DFT results

Calculations on C5H9NO (No. 14) with r²SCAN+rVV10 yield a n(N 2p) per atom summed over filled states of 3.1 and an occupied N 2p band center relative to the valence band maximum of -4.26 eV.

With r²SCAN+rVV10, we obtain for PaOCl (No. 12) a n(Cl 3p) per atom summed over filled states of 5.3 and an occupied Cl 3p band center relative to the valence band maximum of -5.53 eV.

Calculations on Ta2CuGa3 (P63/mmc) with r²SCAN yield a n(Ta 5d) per atom summed over filled states of 4.1, a barycentre of the filled part of the Ta 5d band referenced to the Fermi energy of -2.34 eV, a n(Cu 3d) per atom summed over filled states of 9.7, a barycentre of the filled part of the Cu 3d band referenced to the Fermi energy of -4.07 eV, a n(Ga 4s) per atom summed over filled states of 0.9 and a barycentre of the filled part of the Ga 4s band referenced to the Fermi energy of -8.22 eV.

Calculations on Li5CmO5 (No. 12) with r²SCAN yield an occupation number n_6d per Cm atom of 1.7, a centre of gravity of the filled curium 6d states with respect to the Fermi energy of -4.25 eV, an occupation number n_5f per Cm atom of 6.8, a centre of gravity of the filled curium 5f states with respect to the Fermi energy of -2.65 eV, a n(O 2p) per atom summed over filled states of 5.0 and a barycentre of the filled part of the O 2p band referenced to the Fermi energy of -3.18 eV.

Calculations on AuPtY2 (No. 225) with r²SCAN yield a n(Y 4d) per atom summed over filled states of 2.1, a barycentre of the filled part of the Y 4d band referenced to the Fermi energy of -2.83 eV, a n(Pt 5d) per atom summed over filled states of 9.0, a barycentre of the filled part of the Pt 5d band referenced to the Fermi energy of -3.34 eV, a n(Au 5d) per atom summed over filled states of 9.6 and a barycentre of the filled part of the Au 5d band referenced to the Fermi energy of -5.25 eV.

Calculations on La3Fe2Si2N3 (I4/mmm) with r²SCAN yield a n(Si 3p) per atom summed over filled states of 2.6, a barycentre of the filled part of the Si 3p band referenced to the Fermi energy of -3.61 eV, a n(N 2p) per atom summed over filled states of 4.0 and a barycentre of the filled part of the N 2p band referenced to the Fermi energy of -3.09 eV.

Calculations on Ca2ScSbO6 (P21/m) with r²SCAN yield a n(O 2p) per atom summed over filled states of 5.2 and an occupied O 2p band center relative to the valence band maximum of -1.97 eV.

Calculations on Ba2Pd4Ga3Si (P-4m2) with r²SCAN yield a n(Ba 5p) per atom summed over filled states of 5.9, a barycentre of the filled part of the Ba 5p band referenced to the Fermi energy of -13.29 eV, a n(Pd 4d) per atom summed over filled states of 9.3, a barycentre of the filled part of the Pd 4d band referenced to the Fermi energy of -3.29 eV, a n(Ga 4s) per atom summed over filled states of 1.4 and a barycentre of the filled part of the Ga 4s band referenced to the Fermi energy of -6.21 eV.